RaPbF6 (R-3m)
functional: DFT-r2SCAN
calculated band gap E$_{g}$: 3.90 eV